First-principles data

formula & symmetry & functional & volume [Å³/atom] \\
\hline
Pd4Ag2MgZn & #123 & GGA-PBEsol & 15.0 \\
MgPb2Sn2Se5 & R3m & GGA-PBEsol & 26.0 \\